Simulation summary

When ScO2 (space group C2/m) is calculated with r²SCAN, the lattice thermal conductivity along a at 300 K by the Boltzmann equation in r2SCAN is 26.32 W/(m K), the lattice thermal conductivity along b at 300 K by the Boltzmann equation in r2SCAN is 24.51 W/(m K), the lattice thermal conductivity along c at 300 K by the Boltzmann equation in r2SCAN is 22.38 W/(m K), the free path beyond which half of the heat is carried at 300 K by the Boltzmann equation in r2SCAN is 27.0 nm, the mean lattice thermal conductivity with one isotope of each element at 300 K by the Boltzmann equation in r2SCAN is 24.42 W/(m K) and the share of the heat-carrying phonons' scattering that is by four-phonon collisions at 300 K by the Boltzmann equation in r2SCAN is 3.8 %.
We ran r²SCAN on RaSrCu4O8 (space group Pmmm) and found that its lattice thermal conductivity along a at 300 K by the Boltzmann equation in r2SCAN is 21.46 W/(m K), its lattice thermal conductivity along b at 300 K by the Boltzmann equation in r2SCAN is 2.23 W/(m K), its lattice thermal conductivity along c at 300 K by the Boltzmann equation in r2SCAN is 2.88 W/(m K), its free path beyond which half of the heat is carried at 300 K by the Boltzmann equation in r2SCAN is 10.9 nm, its mean lattice thermal conductivity with one isotope of each element at 300 K by the Boltzmann equation in r2SCAN is 9.01 W/(m K) and its share of the heat-carrying phonons' scattering that is by four-phonon collisions at 300 K by the Boltzmann equation in r2SCAN is 10.1 %.
When Pb2GeTa4O13 (space group P21) is calculated with r²SCAN, the lattice thermal conductivity along a at 300 K by the Boltzmann equation in r2SCAN is 1.55 W/(m K), the lattice thermal conductivity along b at 300 K by the Boltzmann equation in r2SCAN is 1.36 W/(m K), the lattice thermal conductivity along c at 300 K by the Boltzmann equation in r2SCAN is 1.55 W/(m K), the free path beyond which half of the heat is carried at 300 K by the Boltzmann equation in r2SCAN is 3.4 nm, the mean lattice thermal conductivity with one isotope of each element at 300 K by the Boltzmann equation in r2SCAN is 1.49 W/(m K) and the share of the heat-carrying phonons' scattering that is by four-phonon collisions at 300 K by the Boltzmann equation in r2SCAN is 10.8 %.
We ran r²SCAN on LuMg₆NaS₈ (space group Immm, no. 71) and found that its lattice thermal conductivity along a at 300 K by the Boltzmann equation in r2SCAN is 4.65 W/(m K), its lattice thermal conductivity along b at 300 K by the Boltzmann equation in r2SCAN is 4.56 W/(m K), its lattice thermal conductivity along c at 300 K by the Boltzmann equation in r2SCAN is 4.24 W/(m K), its free path beyond which half of the heat is carried at 300 K by the Boltzmann equation in r2SCAN is 24.8 nm, its mean lattice thermal conductivity with one isotope of each element at 300 K by the Boltzmann equation in r2SCAN is 4.54 W/(m K) and its share of the heat-carrying phonons' scattering that is by four-phonon collisions at 300 K by the Boltzmann equation in r2SCAN is 11.8 %.
When kesterite copper magnesium tin selenide is calculated with r²SCAN, the lattice thermal conductivity along a at 300 K by the Boltzmann equation in r2SCAN is 4.43 W/(m K), the lattice thermal conductivity along b at 300 K by the Boltzmann equation in r2SCAN is 4.43 W/(m K), the lattice thermal conductivity along c at 300 K by the Boltzmann equation in r2SCAN is 4.67 W/(m K), the free path beyond which half of the heat is carried at 300 K by the Boltzmann equation in r2SCAN is 168.1 nm, the mean lattice thermal conductivity with one isotope of each element at 300 K by the Boltzmann equation in r2SCAN is 4.56 W/(m K) and the share of the heat-carrying phonons' scattering that is by four-phonon collisions at 300 K by the Boltzmann equation in r2SCAN is 16.2 %.
When Ga₃HN₃Na (space group Cmc2₁, no. 36) is calculated with r²SCAN, the lattice thermal conductivity along a at 300 K by the Boltzmann equation in r2SCAN is 20.44 W/(m K), the lattice thermal conductivity along b at 300 K by the Boltzmann equation in r2SCAN is 1.95 W/(m K), the lattice thermal conductivity along c at 300 K by the Boltzmann equation in r2SCAN is 18.33 W/(m K), the free path beyond which half of the heat is carried at 300 K by the Boltzmann equation in r2SCAN is 36.9 nm, the mean lattice thermal conductivity with one isotope of each element at 300 K by the Boltzmann equation in r2SCAN is 13.89 W/(m K) and the share of the heat-carrying phonons' scattering that is by four-phonon collisions at 300 K by the Boltzmann equation in r2SCAN is 10.7 %.
When CdMg₂Se₅Zn₂ (space group Imm2, no. 44) is calculated with r2SCAN+rVV10, the lattice thermal conductivity along a at 300 K by the Boltzmann equation in r2SCAN is 7.97 W/(m K), the lattice thermal conductivity along b at 300 K by the Boltzmann equation in r2SCAN is 4.89 W/(m K), the lattice thermal conductivity along c at 300 K by the Boltzmann equation in r2SCAN is 6.56 W/(m K), the free path beyond which half of the heat is carried at 300 K by the Boltzmann equation in r2SCAN is 101.6 nm, the mean lattice thermal conductivity with one isotope of each element at 300 K by the Boltzmann equation in r2SCAN is 6.69 W/(m K) and the share of the heat-carrying phonons' scattering that is by four-phonon collisions at 300 K by the Boltzmann equation in r2SCAN is 15.5 %.
When BaPPd (space group P2₁/c, no. 14) is calculated with r2SCAN+rVV10, the lattice thermal conductivity along a at 300 K by the Boltzmann equation in r2SCAN is 2.39 W/(m K), the lattice thermal conductivity along b at 300 K by the Boltzmann equation in r2SCAN is 2.77 W/(m K), the lattice thermal conductivity along c at 300 K by the Boltzmann equation in r2SCAN is 3.25 W/(m K), the free path beyond which half of the heat is carried at 300 K by the Boltzmann equation in r2SCAN is 23.8 nm, the mean lattice thermal conductivity with one isotope of each element at 300 K by the Boltzmann equation in r2SCAN is 2.66 W/(m K) and the share of the heat-carrying phonons' scattering that is by four-phonon collisions at 300 K by the Boltzmann equation in r2SCAN is 4.1 %.
When ZnBeSi2N4 (space group I-4) is calculated with r²SCAN, the lattice thermal conductivity along a at 300 K by the Boltzmann equation in r2SCAN is 48.90 W/(m K), the lattice thermal conductivity along b at 300 K by the Boltzmann equation in r2SCAN is 48.90 W/(m K), the lattice thermal conductivity along c at 300 K by the Boltzmann equation in r2SCAN is 61.21 W/(m K), the free path beyond which half of the heat is carried at 300 K by the Boltzmann equation in r2SCAN is 235.6 nm, the mean lattice thermal conductivity with one isotope of each element at 300 K by the Boltzmann equation in r2SCAN is 58.30 W/(m K) and the share of the heat-carrying phonons' scattering that is by four-phonon collisions at 300 K by the Boltzmann equation in r2SCAN is 2.3 %.
We ran r2SCAN+rVV10 on AlGaIn₂SiTe₄ (space group P-3m1, no. 164) and found that its lattice thermal conductivity along a at 300 K by the Boltzmann equation in r2SCAN is 10.02 W/(m K), its lattice thermal conductivity along b at 300 K by the Boltzmann equation in r2SCAN is 10.02 W/(m K), its lattice thermal conductivity along c at 300 K by the Boltzmann equation in r2SCAN is 0.39 W/(m K), its free path beyond which half of the heat is carried at 300 K by the Boltzmann equation in r2SCAN is 53.8 nm, its mean lattice thermal conductivity with one isotope of each element at 300 K by the Boltzmann equation in r2SCAN is 7.22 W/(m K) and its share of the heat-carrying phonons' scattering that is by four-phonon collisions at 300 K by the Boltzmann equation in r2SCAN is 12.0 %.
When AlO₃Rh (space group C2/m, no. 12) is calculated with r²SCAN, the lattice thermal conductivity along a at 300 K by the Boltzmann equation in r2SCAN is 35.55 W/(m K), the lattice thermal conductivity along b at 300 K by the Boltzmann equation in r2SCAN is 92.48 W/(m K), the lattice thermal conductivity along c at 300 K by the Boltzmann equation in r2SCAN is 40.46 W/(m K), the free path beyond which half of the heat is carried at 300 K by the Boltzmann equation in r2SCAN is 110.8 nm, the mean lattice thermal conductivity with one isotope of each element at 300 K by the Boltzmann equation in r2SCAN is 57.20 W/(m K) and the share of the heat-carrying phonons' scattering that is by four-phonon collisions at 300 K by the Boltzmann equation in r2SCAN is 3.3 %.
We ran r2SCAN+rVV10 on BS (space group C2/m) and found that its lattice thermal conductivity along a at 300 K by the Boltzmann equation in r2SCAN is 28.65 W/(m K), its lattice thermal conductivity along b at 300 K by the Boltzmann equation in r2SCAN is 204.04 W/(m K), its lattice thermal conductivity along c at 300 K by the Boltzmann equation in r2SCAN is 50.21 W/(m K), its free path beyond which half of the heat is carried at 300 K by the Boltzmann equation in r2SCAN is 237.2 nm, its mean lattice thermal conductivity with one isotope of each element at 300 K by the Boltzmann equation in r2SCAN is 113.14 W/(m K) and its share of the heat-carrying phonons' scattering that is by four-phonon collisions at 300 K by the Boltzmann equation in r2SCAN is 1.8 %.
We ran r²SCAN on ordered Mg₀.₅Zn₀.₅S (space group P-4m2, no. 115) and found that its lattice thermal conductivity along a at 300 K by the Boltzmann equation in r2SCAN is 18.90 W/(m K), its lattice thermal conductivity along b at 300 K by the Boltzmann equation in r2SCAN is 18.90 W/(m K), its lattice thermal conductivity along c at 300 K by the Boltzmann equation in r2SCAN is 15.03 W/(m K), its free path beyond which half of the heat is carried at 300 K by the Boltzmann equation in r2SCAN is 96.3 nm, its mean lattice thermal conductivity with one isotope of each element at 300 K by the Boltzmann equation in r2SCAN is 18.55 W/(m K) and its share of the heat-carrying phonons' scattering that is by four-phonon collisions at 300 K by the Boltzmann equation in r2SCAN is 9.7 %.
When AlAu₃CuGa₃Te₈ (space group P2, no. 3) is calculated with r2SCAN+rVV10, the lattice thermal conductivity along a at 300 K by the Boltzmann equation in r2SCAN is 0.25 W/(m K), the lattice thermal conductivity along b at 300 K by the Boltzmann equation in r2SCAN is 0.92 W/(m K), the lattice thermal conductivity along c at 300 K by the Boltzmann equation in r2SCAN is 0.72 W/(m K), the free path beyond which half of the heat is carried at 300 K by the Boltzmann equation in r2SCAN is 13.3 nm, the mean lattice thermal conductivity with one isotope of each element at 300 K by the Boltzmann equation in r2SCAN is 0.64 W/(m K) and the share of the heat-carrying phonons' scattering that is by four-phonon collisions at 300 K by the Boltzmann equation in r2SCAN is 25.2 %.
We ran r²SCAN on LuHO (lutetium hydride oxide) (space group P2₁/c, no. 14) and found that its lattice thermal conductivity along a at 300 K by the Boltzmann equation in r2SCAN is 14.71 W/(m K), its lattice thermal conductivity along b at 300 K by the Boltzmann equation in r2SCAN is 26.36 W/(m K), its lattice thermal conductivity along c at 300 K by the Boltzmann equation in r2SCAN is 28.85 W/(m K), its free path beyond which half of the heat is carried at 300 K by the Boltzmann equation in r2SCAN is 100.3 nm, its mean lattice thermal conductivity with one isotope of each element at 300 K by the Boltzmann equation in r2SCAN is 23.58 W/(m K) and its share of the heat-carrying phonons' scattering that is by four-phonon collisions at 300 K by the Boltzmann equation in r2SCAN is 3.0 %.
We ran r²SCAN on AsB₂P (space group P-42c, no. 112) and found that its lattice thermal conductivity along a at 300 K by the Boltzmann equation in r2SCAN is 274.48 W/(m K), its lattice thermal conductivity along b at 300 K by the Boltzmann equation in r2SCAN is 274.48 W/(m K), its lattice thermal conductivity along c at 300 K by the Boltzmann equation in r2SCAN is 264.13 W/(m K), its free path beyond which half of the heat is carried at 300 K by the Boltzmann equation in r2SCAN is 831.8 nm, its mean lattice thermal conductivity with one isotope of each element at 300 K by the Boltzmann equation in r2SCAN is 281.83 W/(m K) and its share of the heat-carrying phonons' scattering that is by four-phonon collisions at 300 K by the Boltzmann equation in r2SCAN is 3.5 %.
When Al₉Bi₂CaSb₇Te (space group R3m, no. 160) is calculated with r²SCAN, the lattice thermal conductivity along a at 300 K by the Boltzmann equation in r2SCAN is 16.43 W/(m K), the lattice thermal conductivity along b at 300 K by the Boltzmann equation in r2SCAN is 16.43 W/(m K), the lattice thermal conductivity along c at 300 K by the Boltzmann equation in r2SCAN is 3.78 W/(m K), the free path beyond which half of the heat is carried at 300 K by the Boltzmann equation in r2SCAN is 87.6 nm, the mean lattice thermal conductivity with one isotope of each element at 300 K by the Boltzmann equation in r2SCAN is 12.69 W/(m K) and the share of the heat-carrying phonons' scattering that is by four-phonon collisions at 300 K by the Boltzmann equation in r2SCAN is 25.4 %.
We ran r²SCAN on GaAlF6 (space group R32) and found that its lattice thermal conductivity along a at 300 K by the Boltzmann equation in r2SCAN is 8.04 W/(m K), its lattice thermal conductivity along b at 300 K by the Boltzmann equation in r2SCAN is 8.04 W/(m K), its lattice thermal conductivity along c at 300 K by the Boltzmann equation in r2SCAN is 10.83 W/(m K), its free path beyond which half of the heat is carried at 300 K by the Boltzmann equation in r2SCAN is 33.1 nm, its mean lattice thermal conductivity with one isotope of each element at 300 K by the Boltzmann equation in r2SCAN is 8.98 W/(m K) and its share of the heat-carrying phonons' scattering that is by four-phonon collisions at 300 K by the Boltzmann equation in r2SCAN is 6.0 %.
We ran r²SCAN on ordered Hf₀.₇₅Zr₀.₂₅O₂ (space group I-42m, no. 121) and found that its lattice thermal conductivity along a at 300 K by the Boltzmann equation in r2SCAN is 3.27 W/(m K), its lattice thermal conductivity along b at 300 K by the Boltzmann equation in r2SCAN is 3.27 W/(m K), its lattice thermal conductivity along c at 300 K by the Boltzmann equation in r2SCAN is 2.87 W/(m K), its free path beyond which half of the heat is carried at 300 K by the Boltzmann equation in r2SCAN is 1.3 nm, its mean lattice thermal conductivity with one isotope of each element at 300 K by the Boltzmann equation in r2SCAN is 3.14 W/(m K) and its share of the heat-carrying phonons' scattering that is by four-phonon collisions at 300 K by the Boltzmann equation in r2SCAN is 16.0 %.
When AlInO₃ (space group R3c, no. 161) is calculated with r²SCAN, the lattice thermal conductivity along a at 300 K by the Boltzmann equation in r2SCAN is 12.32 W/(m K), the lattice thermal conductivity along b at 300 K by the Boltzmann equation in r2SCAN is 12.32 W/(m K), the lattice thermal conductivity along c at 300 K by the Boltzmann equation in r2SCAN is 13.06 W/(m K), the free path beyond which half of the heat is carried at 300 K by the Boltzmann equation in r2SCAN is 91.2 nm, the mean lattice thermal conductivity with one isotope of each element at 300 K by the Boltzmann equation in r2SCAN is 12.58 W/(m K) and the share of the heat-carrying phonons' scattering that is by four-phonon collisions at 300 K by the Boltzmann equation in r2SCAN is 3.0 %.
We ran r2SCAN+rVV10 on AsCd₂In₆P₉Sn₂ (space group C2, no. 5) and found that its lattice thermal conductivity along a at 300 K by the Boltzmann equation in r2SCAN is 14.66 W/(m K), its lattice thermal conductivity along b at 300 K by the Boltzmann equation in r2SCAN is 17.35 W/(m K), its lattice thermal conductivity along c at 300 K by the Boltzmann equation in r2SCAN is 18.20 W/(m K), its free path beyond which half of the heat is carried at 300 K by the Boltzmann equation in r2SCAN is 300.0 nm, its mean lattice thermal conductivity with one isotope of each element at 300 K by the Boltzmann equation in r2SCAN is 17.14 W/(m K) and its share of the heat-carrying phonons' scattering that is by four-phonon collisions at 300 K by the Boltzmann equation in r2SCAN is 18.9 %.
We ran r²SCAN on CdCu₄S₈Sn₂Zn (space group P-42m, no. 111) and found that its lattice thermal conductivity along a at 300 K by the Boltzmann equation in r2SCAN is 7.41 W/(m K), its lattice thermal conductivity along b at 300 K by the Boltzmann equation in r2SCAN is 7.41 W/(m K), its lattice thermal conductivity along c at 300 K by the Boltzmann equation in r2SCAN is 5.84 W/(m K), its free path beyond which half of the heat is carried at 300 K by the Boltzmann equation in r2SCAN is 176.9 nm, its mean lattice thermal conductivity with one isotope of each element at 300 K by the Boltzmann equation in r2SCAN is 6.99 W/(m K) and its share of the heat-carrying phonons' scattering that is by four-phonon collisions at 300 K by the Boltzmann equation in r2SCAN is 19.8 %.
When RuSi₂ (space group Cmce, no. 64) is calculated with r²SCAN, the lattice thermal conductivity along a at 300 K by the Boltzmann equation in r2SCAN is 21.37 W/(m K), the lattice thermal conductivity along b at 300 K by the Boltzmann equation in r2SCAN is 19.61 W/(m K), the lattice thermal conductivity along c at 300 K by the Boltzmann equation in r2SCAN is 18.79 W/(m K), the free path beyond which half of the heat is carried at 300 K by the Boltzmann equation in r2SCAN is 65.1 nm, the mean lattice thermal conductivity with one isotope of each element at 300 K by the Boltzmann equation in r2SCAN is 21.02 W/(m K) and the share of the heat-carrying phonons' scattering that is by four-phonon collisions at 300 K by the Boltzmann equation in r2SCAN is 1.7 %.
When AgAsIn₂Te₂ (space group I-4m2, no. 119) is calculated with r2SCAN+rVV10, the lattice thermal conductivity along a at 300 K by the Boltzmann equation in r2SCAN is 2.31 W/(m K), the lattice thermal conductivity along b at 300 K by the Boltzmann equation in r2SCAN is 2.31 W/(m K), the lattice thermal conductivity along c at 300 K by the Boltzmann equation in r2SCAN is 1.28 W/(m K), the free path beyond which half of the heat is carried at 300 K by the Boltzmann equation in r2SCAN is 19.4 nm, the mean lattice thermal conductivity with one isotope of each element at 300 K by the Boltzmann equation in r2SCAN is 1.97 W/(m K) and the share of the heat-carrying phonons' scattering that is by four-phonon collisions at 300 K by the Boltzmann equation in r2SCAN is 29.0 %.
We ran r²SCAN on SrCaO2 (space group P4/mmm) and found that its lattice thermal conductivity along a at 300 K by the Boltzmann equation in r2SCAN is 7.02 W/(m K), its lattice thermal conductivity along b at 300 K by the Boltzmann equation in r2SCAN is 7.02 W/(m K), its lattice thermal conductivity along c at 300 K by the Boltzmann equation in r2SCAN is 6.26 W/(m K), its free path beyond which half of the heat is carried at 300 K by the Boltzmann equation in r2SCAN is 30.6 nm, its mean lattice thermal conductivity with one isotope of each element at 300 K by the Boltzmann equation in r2SCAN is 6.80 W/(m K) and its share of the heat-carrying phonons' scattering that is by four-phonon collisions at 300 K by the Boltzmann equation in r2SCAN is 16.0 %.
When K₂Pd₃Te₄ (space group P6₂22, no. 180) is calculated with r²SCAN, the lattice thermal conductivity along a at 300 K by the Boltzmann equation in r2SCAN is 0.49 W/(m K), the lattice thermal conductivity along b at 300 K by the Boltzmann equation in r2SCAN is 0.49 W/(m K), the lattice thermal conductivity along c at 300 K by the Boltzmann equation in r2SCAN is 0.22 W/(m K), the free path beyond which half of the heat is carried at 300 K by the Boltzmann equation in r2SCAN is 7.3 nm, the mean lattice thermal conductivity with one isotope of each element at 300 K by the Boltzmann equation in r2SCAN is 0.40 W/(m K) and the share of the heat-carrying phonons' scattering that is by four-phonon collisions at 300 K by the Boltzmann equation in r2SCAN is 17.0 %.
We ran r²SCAN on BiCs₄Sb₃ (space group P2₁, no. 4) and found that its lattice thermal conductivity along a at 300 K by the Boltzmann equation in r2SCAN is 0.18 W/(m K), its lattice thermal conductivity along b at 300 K by the Boltzmann equation in r2SCAN is 0.37 W/(m K), its lattice thermal conductivity along c at 300 K by the Boltzmann equation in r2SCAN is 0.20 W/(m K), its free path beyond which half of the heat is carried at 300 K by the Boltzmann equation in r2SCAN is 7.5 nm, its mean lattice thermal conductivity with one isotope of each element at 300 K by the Boltzmann equation in r2SCAN is 0.25 W/(m K) and its share of the heat-carrying phonons' scattering that is by four-phonon collisions at 300 K by the Boltzmann equation in r2SCAN is 13.0 %.
When B₆GdMgRu (space group Pmma, no. 51) is calculated with r²SCAN (remark: without scattering by electrons or spins; metallic, and in good metals electrons carry most of the heat; the lattice part leaves out scattering by electrons, so may be too high), the lattice thermal conductivity along a at 300 K by the Boltzmann equation in r2SCAN is 25.39 W/(m K), the lattice thermal conductivity along b at 300 K by the Boltzmann equation in r2SCAN is 31.91 W/(m K), the lattice thermal conductivity along c at 300 K by the Boltzmann equation in r2SCAN is 17.78 W/(m K), the mean lattice thermal conductivity with one isotope of each element at 300 K by the Boltzmann equation in r2SCAN is 28.74 W/(m K) and the lattice thermal conductivity in its best direction at 300 K by the Boltzmann equation in r2SCAN is 31.91 W/(m K).
We ran r²SCAN on BiHf₂O₇Pr (space group P2₁, no. 4) and found that its lattice thermal conductivity along a at 300 K by the Boltzmann equation in r2SCAN is 1.75 W/(m K), its lattice thermal conductivity along b at 300 K by the Boltzmann equation in r2SCAN is 1.33 W/(m K), its lattice thermal conductivity along c at 300 K by the Boltzmann equation in r2SCAN is 1.05 W/(m K), its free path beyond which half of the heat is carried at 300 K by the Boltzmann equation in r2SCAN is 18.3 nm, its mean lattice thermal conductivity with one isotope of each element at 300 K by the Boltzmann equation in r2SCAN is 1.37 W/(m K) and its share of the heat-carrying phonons' scattering that is by four-phonon collisions at 300 K by the Boltzmann equation in r2SCAN is 11.8 %.
When CaHf(BO3)2 (space group R-3) is calculated with r²SCAN, the lattice thermal conductivity along a at 300 K by the Boltzmann equation in r2SCAN is 7.77 W/(m K), the lattice thermal conductivity along b at 300 K by the Boltzmann equation in r2SCAN is 7.77 W/(m K), the lattice thermal conductivity along c at 300 K by the Boltzmann equation in r2SCAN is 4.69 W/(m K), the free path beyond which half of the heat is carried at 300 K by the Boltzmann equation in r2SCAN is 41.5 nm, the mean lattice thermal conductivity with one isotope of each element at 300 K by the Boltzmann equation in r2SCAN is 6.86 W/(m K) and the share of the heat-carrying phonons' scattering that is by four-phonon collisions at 300 K by the Boltzmann equation in r2SCAN is 4.1 %.
When ZnO (space group P63mc) is calculated with r²SCAN, the lattice thermal conductivity along a at 300 K by the Boltzmann equation in r2SCAN is 37.46 W/(m K), the lattice thermal conductivity along b at 300 K by the Boltzmann equation in r2SCAN is 37.46 W/(m K), the lattice thermal conductivity along c at 300 K by the Boltzmann equation in r2SCAN is 36.99 W/(m K), the free path beyond which half of the heat is carried at 300 K by the Boltzmann equation in r2SCAN is 98.2 nm, the mean lattice thermal conductivity with one isotope of each element at 300 K by the Boltzmann equation in r2SCAN is 41.19 W/(m K) and the share of the heat-carrying phonons' scattering that is by four-phonon collisions at 300 K by the Boltzmann equation in r2SCAN is 13.0 %. Experiment gives ZnO (wurtzite, P63mc) a thermal conductivity of 60 W/(m K) (in the basal plane) and a thermal conductivity of 69 W/(m K) (along c).
When Be2BO2(BO3) (space group Ima2) is calculated with r²SCAN, the lattice thermal conductivity along a at 300 K by the Boltzmann equation in r2SCAN is 9.84 W/(m K), the lattice thermal conductivity along b at 300 K by the Boltzmann equation in r2SCAN is 18.93 W/(m K), the lattice thermal conductivity along c at 300 K by the Boltzmann equation in r2SCAN is 28.47 W/(m K), the free path beyond which half of the heat is carried at 300 K by the Boltzmann equation in r2SCAN is 28.1 nm, the mean lattice thermal conductivity with one isotope of each element at 300 K by the Boltzmann equation in r2SCAN is 19.35 W/(m K) and the share of the heat-carrying phonons' scattering that is by four-phonon collisions at 300 K by the Boltzmann equation in r2SCAN is 12.0 %.